Task: estimate the HSE06-D3(BJ)//r²SCAN+rVV10 result for the reaction N-H* + MoCl5 → N-MoCl4* + HCl at a full inhibitor layer of benzotriazole (bound by benzotriazole + NH2* → C6H4N3* + NH3; 3.4 per nm²) on a-Si3N4 with 4.3 NH2/nm² and 4.3 NH/nm² (1.16 nm² surface unit cell) (remark: not checked against measurements; a higher saddle may lie on the way; an unconfirmed saddle; its edge-sharing tetrahedra may be unusually reactive; one patch of a glass that a learned potential made; the slab has a lower form).
Answer: transition-state energy relative to the separated reactants 1.82 eV, activation energy E_a referenced to the adsorbed state 2.65 eV and shift of the transition-state energy by the inhibitor, inhibited less uninhibited surface, each at its best site 3.09 eV

Task: estimate the r²SCAN+rVV10 result for the reaction O-H* + Hf(NMe2)4 → O-Hf(NMe2)3* + HNMe2 (Hf(NMe2)4 = tetrakis(dimethylamido)hafnium) at a full inhibitor layer of butyl(dimethylamino)dimethylsilane (bound by SiMe2(nBu)(NMe2) + H* → SiC6H15* + C2H7N; 2.1 per nm²) on amorphous SiO2 with 4.1 OH per nm² (1.45 nm² cell) (remark: not checked against measurements; from a constrained structure, not a true saddle; one patch of a glass that a learned potential made; the slab has a lower form; the true top may be higher).
Answer: transition-state energy relative to the separated reactants 0.10 eV and activation energy E_a referenced to the adsorbed state 0.93 eV

Task: estimate the rev-vdW-DF2//r²SCAN+rVV10 result for the reaction HfCl4 → HfCl3* + Cl* at a full inhibitor layer of thiophene (bound by thiophene → C4H4S*; 2.7 per nm²), less one molecule per cell, on clean W(110) (1.48 nm² surface unit cell) (remark: not checked against measurements; an unconfirmed saddle).
Answer: transition-state energy relative to the separated reactants -1.60 eV, activation energy E_a referenced to the adsorbed state 0.71 eV and shift of the transition-state energy by the inhibitor, inhibited less uninhibited surface, each at its best site 1.02 eV

Task: estimate the optB88-vdW//r²SCAN+rVV10 result for the reaction [C5H6O2]H* + Ti(NMe2)4 → [C5H6O2]Ti(NMe2)3* + HNMe2 (Ti(NMe2)4 = tetrakis(dimethylamido)titanium) at a full inhibitor layer of acetylacetone (enol) (bound by Hacac → C5H7O2* + ½ H2; 2.5 per nm²), less one molecule per cell, on bare Ru(0001) (1.57 nm² cell) (remark: not checked against measurements).
Answer: transition-state energy relative to the separated reactants -1.15 eV, adsorbed-product state energy with respect to the isolated reactants -1.53 eV and reaction energy from the separated reactants to the separated products -1.24 eV

Q: What does r²SCAN+rVV10 give for the reaction O-H* + AlMe2(OiPr) → O-AlMe2* + iPrOH (AlMe2(OiPr) = isopropoxodimethylaluminium) at a full inhibitor layer of (dimethylamino)trimethylsilane (bound by SiMe3(NMe2) + H* → SiC3H9* + C2H7N; 2.7 per nm²), less one molecule per cell, on a-Al2O3 with a surface OH coverage of 7.2 per nm² (1.11 nm² surface unit cell) (remark: not checked against measurements; one patch of a glass that a learned potential made; the slab has a lower form)?
A: The transition-state energy relative to the separated reactants is -2.37 eV, the activation energy E_a referenced to the adsorbed state is 0.03 eV, the shift of the transition-state energy by the inhibitor, inhibited less uninhibited surface, each at its best site is 0.04 eV, the adsorbed-product state energy with respect to the isolated reactants is -2.40 eV and the reaction energy from the separated reactants to the separated products is -1.62 eV.

Task: estimate the rev-vdW-DF2//r²SCAN+rVV10 result for the reaction O-H* + HfCp2Me2 → O-Hf(C5H5)Me2* + CpH (HfCp2Me2 = bis(cyclopentadienyl)dimethylhafnium) at a full inhibitor layer of acetylacetone (enol) (bound by Hacac + OH* → C5H7O2* + H2O; 3.3 per nm²) on a-HfO2 with a surface OH coverage of 6.7 per nm² (1.19 nm² surface unit cell) (remark: not checked against measurements; from a constrained structure, not a true saddle; one patch of a glass that a learned potential made).
Answer: transition-state energy relative to the separated reactants 3.72 eV, activation energy E_a referenced to the adsorbed state 4.28 eV and shift of the transition-state energy by the inhibitor, inhibited less uninhibited surface, each at its best site 3.49 eV

Q: What does optB88-vdW//r²SCAN+rVV10 give for the reaction [C5H7O2]* + Ru(dmbd)(CO)3 → [C5H7O2]Ru(dmbd)(CO)2* + CO (Ru(dmbd)(CO)3 = tricarbonyl(2,3-dimethylbutadiene)ruthenium) at a full inhibitor layer of acetylacetone (enol) (bound by Hacac → C5H7O2* + ½ H2; 3.4 per nm²), less one molecule per cell, on bare TiN(100) (1.78 nm² cell) (remark: not checked against measurements; from a constrained structure, not a true saddle)?
A: The transition-state energy relative to the separated reactants is 2.17 eV.